First-principles data

At the scalar-relativistic PBE0 level, the isolated neutral B–As diatomic system (head-on approach along the lowest potential curve found, at the stated c.m. energy) (remark: not checked against measurements) shows a r$_{min}$ at 1000 eV of 0.3457 Å and a r$_{min}$ at 3000 eV of 0.2082 Å. At the scalar-relativistic MP2 level, an isolated pair of neutral Ni and Cd atoms (lowest electronic state found, head-on collision, by centre-of-mass energy) (remark: not checked against measurements; less sure, as one determinant describes the pair poorly) shows a r$_{min}$ at 30 eV of 1.360 Å. According to scalar-relativistic LDA, the isolated neutral Rb–Hg diatomic system (head-on approach along the lowest potential curve found, at the stated c.m. energy) (remark: not checked against measurements) has a r$_{min}$ at 1000 eV of 0.718 Å and a r$_{min}$ at 3000 eV of 0.522 Å. According to scalar-relativistic PBE0, the isolated neutral S–Fe diatomic system (head-on approach along the lowest potential curve found, at the stated c.m. energy) (remark: not checked against measurements) has a r$_{min}$ at 1000 eV of 0.4675 Å and a r$_{min}$ at 3000 eV of 0.3116 Å. According to scalar-relativistic PBE0, the isolated neutral Tc–Ir diatomic system (head-on approach along the lowest potential curve found, at the stated c.m. energy) (remark: not checked against measurements; lacks spin-orbit coupling, which matters here) has a r$_{min}$ at 1 eV of 1.726 Å, a r$_{min}$ at 3 eV of 1.669 Å, a r$_{min}$ at 10 eV of 1.547 Å, a r$_{min}$ at 30 eV of 1.385 Å and a r$_{min}$ at 100 eV of 1.167 Å. At the scalar-relativistic MP2 level, the isolated neutral Mn–Ga diatomic system (head-on approach along the lowest potential curve found, at the stated c.m. energy) (remark: not checked against measurements) shows a r$_{min}$ at 3000 eV of 0.3778 Å. According to scalar-relativistic ωB97M-V, the isolated neutral Ba–Au diatomic system (head-on approach along the lowest potential curve found, at the stated c.m. energy) (remark: not checked against measurements) has a r$_{min}$ at 1 eV of 2.133 Å, a r$_{min}$ at 3 eV of 2.017 Å, a r$_{min}$ at 10 eV of 1.803 Å, a r$_{min}$ at 30 eV of 1.559 Å, a r$_{min}$ at 100 eV of 1.280 Å and a r$_{min}$ at 300 eV of 1.036 Å. At the scalar-relativistic Hartree-Fock level, an isolated pair of neutral K and Kr atoms (lowest electronic state found, head-on collision, by centre-of-mass energy) (remark: not checked against measurements) shows a r$_{min}$ at 1 eV of 2.606 Å, a r$_{min}$ at 3 eV of 2.249 Å, a r$_{min}$ at 10 eV of 1.866 Å, a r$_{min}$ at 30 eV of 1.503 Å, a r$_{min}$ at 100 eV of 1.103 Å and a r$_{min}$ at 300 eV of 0.809 Å. At the scalar-relativistic PBE0 level, an isolated pair of neutral Al and Sc atoms (lowest electronic state found, head-on collision, by centre-of-mass energy) (remark: not checked against measurements) shows a r$_{min}$ at 1000 eV of 0.4264 Å and a r$_{min}$ at 3000 eV of 0.2688 Å. At the scalar-relativistic LDA level, an isolated pair of neutral O and Pt atoms (lowest electronic state found, head-on collision, by centre-of-mass energy) (remark: not checked against measurements; lacks spin-orbit coupling, which matters here) shows a r$_{min}$ at 1 eV of 1.326 Å, a r$_{min}$ at 3 eV of 1.293 Å, a r$_{min}$ at 10 eV of 1.211 Å, a r$_{min}$ at 30 eV of 1.078 Å and a r$_{min}$ at 100 eV of 0.879 Å. At the scalar-relativistic MP2 level, an isolated pair of neutral N and Te atoms (lowest electronic state found, head-on collision, by centre-of-mass energy) (remark: not checked against measurements) shows a r$_{min}$ at 1 eV of 1.506 Å, a r$_{min}$ at 3 eV of 1.444 Å, a r$_{min}$ at 10 eV of 1.318 Å, a r$_{min}$ at 30 eV of 1.151 Å, a r$_{min}$ at 100 eV of 0.909 Å and a r$_{min}$ at 300 eV of 0.672 Å. According to scalar-relativistic Hartree-Fock, the isolated neutral Nb–Te diatomic system (head-on approach along the lowest potential curve found, at the stated c.m. energy) (remark: not checked against measurements) has a r$_{min}$ at 1000 eV of 0.707 Å and a r$_{min}$ at 3000 eV of 0.504 Å. At the scalar-relativistic CCSD(T) level, the isolated neutral Si–Pb diatomic system (head-on approach along the lowest potential curve found, at the stated c.m. energy) (remark: not checked against measurements; less sure, as one determinant describes the pair poorly) shows a r$_{min}$ at 1000 eV of 0.592 Å. At the scalar-relativistic r2SCAN level, the isolated neutral Ni–Ba diatomic system (head-on approach along the lowest potential curve found, at the stated c.m. energy) (remark: not checked against measurements) shows a r$_{min}$ at 1 eV of 1.736 Å, a r$_{min}$ at 3 eV of 1.661 Å, a r$_{min}$ at 10 eV of 1.511 Å, a r$_{min}$ at 30 eV of 1.317 Å, a r$_{min}$ at 100 eV of 1.076 Å and a r$_{min}$ at 300 eV of 0.863 Å. At the scalar-relativistic Hartree-Fock level, the isolated neutral Re–Au diatomic system (head-on approach along the lowest potential curve found, at the stated c.m. energy) (remark: not checked against measurements; lacks spin-orbit coupling, which matters here) shows a r$_{min}$ at 1 eV of 2.187 Å, a r$_{min}$ at 3 eV of 2.045 Å, a r$_{min}$ at 10 eV of 1.816 Å, a r$_{min}$ at 30 eV of 1.555 Å, a r$_{min}$ at 100 eV of 1.256 Å and a r$_{min}$ at 300 eV of 1.015 Å. At the scalar-relativistic ωB97M-V level, the isolated neutral Mg–Au diatomic system (head-on approach along the lowest potential curve found, at the stated c.m. energy) (remark: not checked against measurements) shows a r$_{min}$ at 1 eV of 1.901 Å, a r$_{min}$ at 3 eV of 1.774 Å, a r$_{min}$ at 10 eV of 1.555 Å, a r$_{min}$ at 30 eV of 1.312 Å, a r$_{min}$ at 100 eV of 1.038 Å and a r$_{min}$ at 300 eV of 0.790 Å. According to scalar-relativistic PBE0, an isolated pair of neutral Hf and Os atoms (lowest electronic state found, head-on collision, by centre-of-mass energy) (remark: not checked against measurements) has a r$_{min}$ at 300 eV of 0.975 Å, a r$_{min}$ at 1000 eV of 0.756 Å and a r$_{min}$ at 3000 eV of 0.576 Å. At the scalar-relativistic LDA level, the isolated neutral P–Cs diatomic system (head-on approach along the lowest potential curve found, at the stated c.m. energy) (remark: not checked against measurements) shows a r$_{min}$ at 1 eV of 2.033 Å, a r$_{min}$ at 3 eV of 1.891 Å, a r$_{min}$ at 10 eV of 1.668 Å, a r$_{min}$ at 30 eV of 1.425 Å, a r$_{min}$ at 100 eV of 1.123 Å and a r$_{min}$ at 300 eV of 0.829 Å. According to scalar-relativistic r2SCAN, an isolated pair of neutral H and Cd atoms (lowest electronic state found, head-on collision, by centre-of-mass energy) (remark: not checked against measurements) has a r$_{min}$ at 1 eV of 1.281 Å, a r$_{min}$ at 3 eV of 1.158 Å, a r$_{min}$ at 10 eV of 0.954 Å, a r$_{min}$ at 30 eV of 0.736 Å, a r$_{min}$ at 100 eV of 0.517 Å and a r$_{min}$ at 300 eV of 0.3502 Å. According to scalar-relativistic r2SCAN, the isolated neutral Tc–Rh diatomic system (head-on approach along the lowest potential curve found, at the stated c.m. energy) (remark: not checked against measurements; r2SCAN's free Tc atom has a configuration that isn't the lowest in CCSD(T)) has a r$_{min}$ at 1 eV of 1.723 Å, a r$_{min}$ at 3 eV of 1.654 Å, a r$_{min}$ at 10 eV of 1.515 Å, a r$_{min}$ at 30 eV of 1.343 Å, a r$_{min}$ at 100 eV of 1.121 Å and a r$_{min}$ at 300 eV of 0.908 Å. According to scalar-relativistic PBE0, an isolated pair of neutral H and O atoms (lowest electronic state found, head-on collision, by centre-of-mass energy) (remark: not checked against measurements) has a r$_{min}$ at 1 eV of 0.656 Å, a r$_{min}$ at 3 eV of 0.623 Å, a r$_{min}$ at 10 eV of 0.546 Å, a r$_{min}$ at 30 eV of 0.4373 Å, a r$_{min}$ at 100 eV of 0.2955 Å and a r$_{min}$ at 300 eV of 0.172 Å. According to scalar-relativistic MP2, the isolated neutral Br–Rh diatomic system (head-on approach along the lowest potential curve found, at the stated c.m. energy) (remark: not checked against measurements) has a r$_{min}$ at 1 eV of 1.766 Å, a r$_{min}$ at 3 eV of 1.694 Å, a r$_{min}$ at 10 eV of 1.548 Å, a r$_{min}$ at 30 eV of 1.358 Å, a r$_{min}$ at 100 eV of 1.118 Å and a r$_{min}$ at 300 eV of 0.891 Å. According to scalar-relativistic r2SCAN, the isolated neutral Ti–Os diatomic system (head-on approach along the lowest potential curve found, at the stated c.m. energy) (remark: not checked against measurements) has a r$_{min}$ at 300 eV of 0.841 Å, a r$_{min}$ at 1000 eV of 0.628 Å and a r$_{min}$ at 3000 eV of 0.4497 Å. At the scalar-relativistic Hartree-Fock level, the isolated neutral O–Pb diatomic system (head-on approach along the lowest potential curve found, at the stated c.m. energy) (remark: not checked against measurements; lacks spin-orbit coupling, which matters here) shows a r$_{min}$ at 1 eV of 1.620 Å, a r$_{min}$ at 3 eV of 1.538 Å, a r$_{min}$ at 10 eV of 1.394 Å, a r$_{min}$ at 30 eV of 1.210 Å and a r$_{min}$ at 100 eV of 0.958 Å.